First-principles data

Task: estimate the RPBE result for oxygen vacancy (V_O) in the vicinity of the GeO2/Ge(001) interface (5.1 Å into the amorphous GeO2 from interface 2, total charge 0, reaction: Ge-Ge + HF → Ge-F + H-Ge) (remark: one path at one site in one model; may include a change elsewhere in the stack; not checked against measurements).
Answer: energy of the initial state relative to the neutral site alone and HF in the gas -0.01 eV, energy of the transition state relative to the neutral site alone and HF in the gas 1.15 eV and energy of the final state relative to the neutral site alone and HF in the gas -0.49 eV

Task: estimate the r2SCAN+rVV10 result for regular Hf–O bond, near-interface, HfO2 on Si(001) (1.7 Å into the amorphous HfO2 from interface 1, the upper (001) face of Si against HfO2, total charge 0, reaction: among the atoms of Hf-O + HF, a step that breaks Si-O, O-Hf, O-H and Hf-F and forms Si-F, O-H and O-Hf) (remark: one path at one site in one model; an end point may not be fully relaxed; not checked against measurements).
Answer: energy of the initial state relative to the neutral site alone and HF in the gas -1.07 eV and energy of the final state relative to the neutral site alone and HF in the gas 0.43 eV

Q: What does HSE06 hybrid DFT give for an O vacancy near the interface of HfO2/SiO2 on Si0.75Ge0.25(001) strained to Si (2.6 Å into the amorphous SiO2 from interface 1, the upper (001) face of Si0.75Ge0.25 against SiO2, total charge 0, reaction: among the atoms of Si-Si + HF, a step that breaks F-H and forms Hf-O, O-Hf, Si-H and Si-F) (remark: one path at one site in one model; the reactants have a lower arrangement; not checked against measurements)?
A: The energy of the initial state relative to the neutral site alone and HF in the gas is 0.48 eV.

Task: estimate the HSE06 hybrid DFT result for the oxygen monovacancy in the near-interface region of nitrogen-incorporated SiO2 on the 4H-SiC polar faces (0.4 Å into the amorphous SiO2 from interface 1, the Si face, (0001), of 4H-SiC against nitrided SiO2, total charge 0, reaction: Si-Si + HF → Si-F + H-Si) (remark: one path at one site in one model; may include a change elsewhere in the stack; not checked against measurements).
Answer: energy of the initial state relative to the neutral site alone and HF in the gas -0.13 eV, energy of the transition state relative to the neutral site alone and HF in the gas 0.99 eV and energy of the final state relative to the neutral site alone and HF in the gas -1.42 eV